rock-salt silver chloride in Fm$\bar{3}$m, no. 225
functional: DFT (r2SCAN)
remark: or more
electrons' distance to the next band at their edge: 5.00 eV
electrons' least distance to the next band, among the states near their edge: 5.00 eV

rutile SnO2 in P42/mnm
functional: r²SCAN+rVV10
remark: or more
electrons' distance to the next band at their edge: 5.00 eV